{"formula": "the transition state of the gas-phase protolysis GeH4 + HN(CH3)2 → GeH3N(CH3)2 + H2", "case": "singlet path", "xc": "ωB97X-D3(BJ)", "d(H–H) of the forming bond [Å]": 1.19, "Mayer bond-order index for the developing H-H bond": 0.51}
{"formula": "a single Rh adatom at a B step (with a triangular microfacet) of Zn(0001)", "xc": "transition-state theory on r2SCAN+rVV10", "remark": "this method missed its lab check on barriers; probably depends on the cell's size; the prefactor is assumed, and may be tenfold off", "terrace hopping rate per path at 25 °C [s⁻¹]": 2.6e-06, "terrace hopping rate per path at 100 °C [s⁻¹]": 0.016, "terrace hopping rate per path at 250 °C [s⁻¹]": 370, "terrace hopping rate per path at 400 °C [s⁻¹]": 100000}
{"formula": "EtCp adsorbed on Rh(100)", "xc": "rev-vdW-DF2", "smallest bond length between C of the adsorbate and Rh of the surface [Å]": 2.13, "longest C-C bond length in the adsorbate [Å]": 1.54}
{"formula": "amorphous In-Ga-Zn oxide (In:Ga:Zn = 2:1:3)", "case": "O atom (bonded to 1 In, 1 Ga and 2 Zn at 1.93 to 2.13 Å), defect-free, quenched sample 3", "xc": "r2SCAN with semicore states", "remark": "such values missed their lab check; a learned potential made the glass", "¹⁷O C_Q [MHz]": 1.88}
{"formula": "a-Al2O3 (7.2 OH/nm²)", "case": "C atom (bonded to 3 H and C; 2.3 Å above the adsorbate-free surface's top heavy atom) of intact adsorbed Hf(NEtMe)4, θ = 0.45 nm⁻²", "xc": "r2SCAN ΔSCF on r2SCAN+rVV10 geometries", "remark": "not checked against measurements; one small patch, and a learned potential made the glass; the surface is metastable, as it has a lower form; at best metastable, as a reacted form is lower", "C 1s core-level shift vs. C bound to 3 H and another C in gas-phase TEMAH [eV]": -0.47, "initial-state term of the C 1s core-level shift versus C with 3 H and C neighbours in Hf(NEtMe)4 vapour [eV]": 0.13, "C 1s core-level shift, final-state (screening) term, referenced to C bound to 3 H and C in gaseous TEMAH [eV]": -0.60}
{"formula": "wurtzite AlN", "sg": "P63mc", "case": "Ca on Al's site next to Mg on Al's site, charge +1, spin 3/2, about Cs symmetry, nucleus: N with 2 Al at 1.86 to 1.87 Å, 1 Mg at 2.11 Å and 1 Ca at 2.20 Å, with the most spin", "xc": "r2SCAN on HSE06 geometries", "remark": "a state with opposed spins is lower; the ground state is unsure; in a test radical the isotropic part was over 25% off the all-electron value", "¹⁴N isotropic hyperfine coupling constant [MHz]": 12.9, "¹⁴N dipolar HFCC A_dip (A∥ = A_iso + 2A_dip) [MHz]": 11.0}
{"formula": "amorphous InGaZnO4 with a surface OH density of 6.9 nm⁻²", "case": "band of the Hf-O stretch of OH bonded to Hf and In (mixed with the In-O stretch of OH bonded to Hf and In; one mode per cell) at the reacting site after the step O-HfCl3* + H2O → O-HfCl2(OH)* + HCl (earlier: HfCl4 binds at O-H and loses Cl as HCl), in-plane cell area of 1.2 nm²", "xc": "PBEsol", "remark": "not checked against measurements; one small patch, and a learned potential made the glass; other bonds also changed, which the equation doesn't show; the product may have lower forms; less sure, as it couples to atoms that were held; rough, from few k-points", "sum of the two in-plane components of the infrared intensity per cell [km/mol]": 120}
{"formula": "GaAs", "case": "vacancy–Zn complex (V(As)–Zn(Ga)), spin magnetic moments of 1 and 0 μB in charge states -1 and -2, respectively", "xc": "HSE06", "remark": "one charge is never the lowest (negative U); one vibration describes it poorly; such barriers missed their lab check, and real ones can be far lower", "classical barrier for electron capture at charge state -1 (configuration-coordinate diagram) [eV]": 0.05, "Marcus electron-capture barrier, q = -1 [eV]": 0.02}
{"formula": "Al(CH3CH(CH2)CH3)3 adsorbed on Al/Sc-terminated Al3Sc(111) precovered with 3.4 N(CH3)2 per nm²", "case": "2.03 nm² cell", "xc": "r2SCAN+rVV10//rev-vdW-DF2", "remark": "the same calculation in rev-vdW-DF2 missed its lab check on clean surfaces; it binds differently on the clean surface", "change in adsorption energy relative to the clean surface (positive = weaker binding) [eV]": 1.11}
{"formula": "the aqueous cleavage of the Si-Si bond of SiF3-SiF3 (a cluster model of silicon) by HF", "case": "3 further explicit waters, etchant at 1 mol/L, associative path", "xc": "r2SCAN-D4/SMD//B3LYP-D4", "remark": "this method missed its lab check; in ωB97M-V/SMD it lies below a neighboring minimum, so is no barrier from that side", "ΔG(25 °C) for separated reactants → TS3 (H transfer accompanying Si–O formation) [kJ mol⁻¹]": 10.5}
{"formula": "excess Mn atom in non-crystalline HfSiO4", "case": "averaged over the lowest-energy site in each cell", "xc": "r2SCAN+rVV10 on r2SCAN geometries", "remark": "not checked against measurements; a learned potential made the glass; charge or spin leaves the guest in some cells; inside a band", "E(4+/3+) - E_VBM [eV]": -0.39}
{"formula": "GaN", "case": "Si–Mn complex (Si(Ga)–Mn(Ga)), charge 0, spin 5/2, about Cs symmetry, nucleus: Mn with 4 N at 2.07 to 2.13 Å, part of the defect and with the most spin", "xc": "PBEsol on HSE06 geometries", "net unpaired spin inside the atomic Voronoi polyhedron [electrons]": 4.357}
{"formula": "ZrSi2", "sg": "Cmcm, #63", "case": "Mn diffusion by exchange with a vacancy, substitutional on the Zr site, bound to V_Zr, lattice parameters c < a < b, chemical-potential bounds set by elemental phases or spontaneous vacancies, no competing compounds", "xc": "RPBE on r2SCAN geometries", "remark": "the same calculation in r2SCAN missed its lab check; diffusion in real samples may be far faster", "E_a for diffusion, equilibrium c_v, Zr-rich [eV]": 6.64, "E_a for diffusion, equilibrium c_v, Si-rich [eV]": 4.98}
{"formula": "hydroxylated monoclinic ZrO2(-111), with 4.5 bridging OH per nm²", "case": "reaction O-H* + O-ZrBr3* → (O)2ZrBr2* + HBr (later ligand exchange; following O-H* + ZrBr4 → O-ZrBr3* + HBr; the grafted Zr is bonded to two O and one OH of the surface), 1.33 nm² cell", "xc": "transition-state theory on ωB97M-V//r2SCAN+rVV10", "remark": "r2SCAN+rVV10 missed its lab check on barriers; may be largely strain; the products lie above the transition state; the saddle may be that of another motion", "log10 of the rate coefficient in s⁻¹ for the barrier crossing out of an intermediate at 100 °C": -14.6, "log10 of the rate coefficient in s⁻¹ for the barrier crossing out of an intermediate at 200 °C": -8.7, "log10 of the rate coefficient in s⁻¹ for the barrier crossing out of an intermediate at 300 °C": -4.8, "log10 of the rate coefficient in s⁻¹ for the barrier crossing out of an intermediate at 400 °C": -2.1}
{"formula": "amorphous In-Ga oxide (In:Ga = 1:2)", "case": "O atom (bonded to 1 In and 3 Ga; to 1 In and 2 Ga without the defect; 3.33 Å from the defect) at an O vacancy (charge +2; the missing O was bonded to 3 Ga; nearest metals Ga at 1.9 Å, Ga at 2.2 Å, Ga at 2.6 Å, In at 2.8 Å and Ga at 3.1 Å)", "xc": "r2SCAN", "remark": "such values missed their lab check; a learned potential made the glass; includes a lasting rearrangement of the glass; the sign means little, as η is near 1", "¹⁷O C_Q [MHz]": -1.71, "EFG tensor asymmetry": 0.90}
{"formula": "solid Re(C8H7)(CO)3 (C8H7 has SMILES C1=Cc2ccc[c-]2C1)", "case": "molecular crystal, space group P-1, 2 formula units per primitive cell", "xc": "rev-vdW-DF2", "remark": "this method missed its lab check on differences between like compounds; melting and decomposition are ignored; this method overstates metal-organics' vapor pressures, on average over tenfold; a very soft mode may overstate the entropy and pressure; this functional's sublimation energies depend on the pseudopotentials", "log10 of the vapor pressure in Pa at 25 °C": -0.7, "log10 of the vapor pressure in Pa at 75 °C": 1.8, "log10 of the vapor pressure in Pa at 125 °C": 3.7, "temperature for a sublimation pressure of 1 Torr [K]": 355}